Calculated properties

Ge(111), with one H on each top Ge atom, etch step (*Ge)SiHF2 → *GeF + SiHF(g) (SiHF leaving), 1.25 nm² cell
functional: r²SCAN+rVV10
newly formed Ge–F bond distance in the product state: 1.77 Å